Computed values

Task: estimate the r2SCAN+U+rVV10 and HSE06 result for FeSb2F8 in No. 2.
Answer: high-frequency dielectric constant ε_∞ 2.72, vibrational part of the static dielectric constant 8.82, n 1.65, refractive index anisotropy (Δn) 0.093, sub-bandgap reflectance 0.060 and optical polarizability 13.8 Å³ per formula unit

Q: What does r²SCAN give for schiavinatoite (NbBO4)?
A: The high-frequency dielectric constant ε_∞ is 5.47, the vibrational part of the static dielectric constant is 11.3, the n is 2.34, the refractive index anisotropy (Δn) is 0.013, the sub-bandgap reflectance is 0.161 and the optical polarizability is 7.61 Å³ per formula unit.

Task: estimate the r²SCAN result for Ca3SeS2 in No. 71.
Answer: high-frequency dielectric constant ε_∞ 4.76, vibrational part of the static dielectric constant 6.33, n 2.18, refractive index anisotropy (Δn) 0.002, sub-bandgap reflectance 0.138 and optical polarizability 19.2 Å³ per formula unit

Task: estimate the HSE06 result for Sr3ZnCoO6 in No. 15.
Answer: high-frequency dielectric constant ε_∞ 4.41, n 2.10, refractive index anisotropy (Δn) 0.142, sub-bandgap reflectance 0.126 and optical polarizability 18.0 Å³ per formula unit

Task: estimate the r²SCAN result for ZnHfN2 in I41/amd (remark: has imaginary modes).
Answer: high-frequency dielectric constant ε_∞ 8.55, n 2.92, refractive index anisotropy (Δn) 0.064, sub-bandgap reflectance 0.240, optical polarizability 7.75 Å³ per formula unit and highest infrared-active longitudinal optical mode frequency 697 cm^-1

Task: estimate the r²SCAN result for Sc3GaO6 in No. 36.
Answer: high-frequency dielectric constant ε_∞ 4.38, vibrational part of the static dielectric constant 12.5, n 2.09, refractive index anisotropy (Δn) 0.052, sub-bandgap reflectance 0.125 and optical polarizability 14.0 Å³ per formula unit

Q: What does r²SCAN give for K2ZrGe2O7 in No. 15?
A: The high-frequency dielectric constant ε_∞ is 3.21, the vibrational part of the static dielectric constant is 8.88, the n is 1.79, the refractive index anisotropy (Δn) is 0.074, the sub-bandgap reflectance is 0.080 and the optical polarizability is 17.6 Å³ per formula unit.

Task: estimate the HSE06 result for SnPO3F in No. 14.
Answer: high-frequency dielectric constant ε_∞ 3.04, n 1.74, refractive index anisotropy (Δn) 0.062, sub-bandgap reflectance 0.073 and optical polarizability 8.39 Å³ per formula unit

Task: estimate the HSE06 result for Sr2(PO4)I in P21/c.
Answer: high-frequency dielectric constant ε_∞ 2.91, n 1.71, refractive index anisotropy (Δn) 0.039, sub-bandgap reflectance 0.068 and optical polarizability 14.8 Å³ per formula unit

Task: estimate the r²SCAN result for ScNiAs in F-43m.
Answer: high-frequency dielectric constant ε_∞ 16.0, vibrational part of the static dielectric constant 3.61, n 4.00, refractive index anisotropy (Δn) 0.000, sub-bandgap reflectance 0.360 and optical polarizability 9.67 Å³ per formula unit

Task: estimate the HSE06 result for Mn(IO3)2 in P21.
Answer: high-frequency dielectric constant ε_∞ 3.69, n 1.92, refractive index anisotropy (Δn) 0.197, sub-bandgap reflectance 0.100 and optical polarizability 15.7 Å³ per formula unit

Q: What does r2SCAN and r2SCAN+rVV10 give for SrCa5P4 in C2/m (remark: has imaginary modes)?
A: The high-frequency dielectric constant ε_∞ is 6.88, the n is 2.62, the refractive index anisotropy (Δn) is 0.073, the sub-bandgap reflectance is 0.201, the optical polarizability is 43.0 Å³ per formula unit and the highest infrared-active longitudinal optical mode frequency is 340 cm^-1.

Task: estimate the HSE06 result for beta-ThCl4.
Answer: high-frequency dielectric constant ε_∞ 3.51, n 1.87, refractive index anisotropy (Δn) 0.080, sub-bandgap reflectance 0.092 and optical polarizability 14.7 Å³ per formula unit

Task: estimate the r²SCAN result for Zr2ON2 in No. 1.
Answer: high-frequency dielectric constant ε_∞ 7.04, vibrational part of the static dielectric constant 21.3, n 2.65, refractive index anisotropy (Δn) 0.046, sub-bandgap reflectance 0.205 and optical polarizability 10.4 Å³ per formula unit

Task: estimate the HSE06 result for NaTbO2 in I41/amd.
Answer: high-frequency dielectric constant ε_∞ 3.38, n 1.84, refractive index anisotropy (Δn) 0.017, sub-bandgap reflectance 0.087 and optical polarizability 5.81 Å³ per formula unit

Q: What does r2SCAN and r2SCAN+rVV10 give for TlSbO3 in No. 163?
A: The high-frequency dielectric constant ε_∞ is 4.24, the vibrational part of the static dielectric constant is 6.35, the n is 2.06, the refractive index anisotropy (Δn) is 0.055, the sub-bandgap reflectance is 0.120 and the optical polarizability is 10.7 Å³ per formula unit.